crystal & symmetry & system & functional & remark & result \\
\hline
monoclinic HfO2 & P21/c & (001) surface, 7.9 Å film & DFT-r2SCAN & - & ionization potential 7.5 eV \\
W$_2$S$_3$Se & Cm & two-dimensional crystal, 1L nanosheet & PBE+D3(BJ) & - & mean NN distance 2.429 Å; vertical height h between the lowest and highest atoms 3.311 Å; cell parameter a 3.189 Å; b-axis lattice constant 5.517 Å \\
SnGeO4 & Cmmm & - & DFT (LDA) & - & cell volume per atom 10 Å³/atom \\
Nb$_3$TiO$_8$ (010) surface & Cmmm & film thickness 10.4 Å & DFT-PBE & - & surface energy per unit area 0.6 J m⁻² \\
TiTaRu2 & P4/mmm & (110) surface, 8.8 Å film & DFT-PBE & - & E$_{vac}$ − E$_F$ 4.6 eV \\
Al2TaNbO8 & Cm & - & DFT-PBE & doubtful: the cell and its end members may not have kept one structure & enthalpy of mixing ΔH$_{mix}$ from the Cmc21 end members AlTaO$_4$ and AlNbO$_4$ 1.740 meV atom⁻¹ \\
C54 TiSi$_2$ (001) surface & Fddd & film thickness 4.3 Å & DFT (LDA) & - & density of states within about 0.2 eV of the Fermi energy 0.784 states/eV per atom \\
NaLaOSe & R3m & - & DFT-r2SCAN & doubtful & direction-averaged hole mass m$_h$ (harmonic mean) 0.770 m_0 \\
Ga$_2$AlAs$_3$ (100) surface & Imm2 & film thickness 8.1 Å & HSE06@PBE & - & conduction band minimum below the vacuum level 3.7 eV \\
layered LiCoO2 & R-3m & - & DFT-PBEsol & - & computed E$_{gap}$ 0.9 eV \\
Zr$_3$GeO$_8$ & Cmmm & H$_{\mathrm{i}}^{0}$, 24-atom supercell, referenced to the pure elements & MACE-MPA-0+D3(BJ) (machine-learned potential) & - & energy of formation -0.7 eV \\
graphite (C) & P6$_3$/mmc & V$_{\mathrm{C}}^{0}$ (site 2 of 2), 48-atom supercell, referenced to the pure elements & AIREBO (force field) & doubtful: it includes the strain energy of another functional's geometry & energy of formation 7.9 eV \\
SnSSe & P$\bar{3}$m1 & two-dimensional crystal, 1L nanosheet & PBE+D3(BJ) & - & mean NN distance 2.641 Å; vertical height h between the lowest and highest atoms 3.085 Å; cell parameter a 3.745 Å \\
C15 YIr$_2$ & - & V$_{\mathrm{Y}}^{0}$, 24 atoms per supercell & DFT-PBEsol & - & density of states within about 0.4 eV of the Fermi energy 0.786 states/eV per atom \\
CdMg3SeTe3 & Pmm2 & Ga substituting for Mg (next to 1 Se and 3 Te), 1 in 12 & r2SCAN0 & - & computed largest gap near E$_F$ 1.888 eV; largest on-site spin moment 0.199 μB \\
Li$_3$LaCS & P3m1 & - & HSE06@PBE & doubtful: the step to a band edge, which was taken from another method's bands, may not hold here & computed E$_{gap}$ 2.5 eV \\
stannite-type Cu$_2$FeSnSe$_4$ & - & V$_{\mathrm{Sn}}^{0}$, 32-atom supercell, referenced to the pure elements & DFT-r2SCAN & - & energy of formation 2.1 eV \\
Mg$_3$Zn$_2$O$_5$ & R$\bar{3}$m & V$_{\mathrm{O}}^{0}$ (next to 6 Mg), 40 atoms per supercell & DFT-PBEsol & - & mean outward NN displacement Δr around the defect 0.017 Å; greatest distance moved by any host atom 0.018 Å \\
SnO & Pmn2$_1$ & two-dimensional crystal, 3 layers thick & r2SCAN+rVV10 & - & mean NN distance 2.124 Å; vertical height h between the lowest and highest atoms 14.32 Å; average interlayer distance d 5.829 Å \\
Zr$_3$Al & Pm$\bar{3}$m & - & DFT-PBEsol & - & density of states within about 0.2 eV of the Fermi energy 0.753 states/eV per atom \\
Pb$_4$SnSe$_5$ & C2/m & Au$_{\mathrm{Pb}}$ (site 1 of 2), 1/12 substitution & RPBE & - & computed ε(lowest unoccupied) − ε(highest occupied) 0.000 eV \\
In$_3$SbS$_4$ & I$\bar{4}$3m & - & WC & - & direction-averaged hole mass m$_h$ (harmonic mean) 0.514 m_0 \\
FeNiB2 & Amm2 & - & RPBE & - & density of states within about 0.2 eV of the Fermi energy 0.375 states/eV per atom; ⟨v$_F$⟩ 3.533 10⁵ m/s; spin polarization near the Fermi level 12.00 %; largest on-site spin moment 1.143 μB \\
TiPtS$_2$Se$_2$ & P$\bar{3}$m1 & Bi$_{\mathrm{S}}$, 1/8 substitution & GFN1-xTB (tight binding) & doubtful: it relaxed to a cell whose proportions differ from the given one's by over 8% & density of states within about 0.4 eV of the Fermi energy 0.979 states/eV per atom \\
TiVO$_4$ (100) surface & P$\bar{4}$2$_1$m & film thickness 9.1 Å & DFT-PBEsol & - & largest on-site spin moment 0.978 μB \\
NaZnSb & - & (100)-oriented film, about 11 Å thick, with lithium in place of the outermost sodium & DFT-r2SCAN & - & ionization potential 4.3 eV \\
Ni$_2$CuAu$_5$ & P2/m & - & DFT (LDA) & - & density ρ 16.77 g/cm^3; mean NN distance 2.632 Å; cell parameter a 4.761 Å; b-axis lattice constant 2.801 Å; lattice parameter c 8.828 Å; ∠(a, c) of the conventional cell 101.3 degrees \\
MgMnGe & - & (001)-oriented film, about 13 Å thick, with gallium in place of the outermost magnesium & DFT-PBE & - & E$_{vac}$ − E$_F$ 4.6 eV \\
TaSiAs & P4/nmm & (100) surface, 10.4 Å film & DFT-r2SCAN & - & density of states within about 0.2 eV of the Fermi energy 0.413 states/eV per atom \\
KAu$_5$ & P6/mmm & Sr$_{\mathrm{K}}$, 1/6 substitution & DFT-PBE & - & substitutional energy -1.4 eV \\
CsRbPtI$_6$ & F$\bar{4}$3m & - & PET-MAD-S 1.6 (machine-learned potential) & - & S-wave velocity of the polycrystalline material 1.086 km s⁻¹; Debye temperature Θ$_D$ from the average sound velocity 103.7 K \\
YVS$_6$ & Pm & two-dimensional crystal, 1L nanosheet & rVV10 & doubtful & E$_{vac}$ − E$_F$ 6.0 eV \\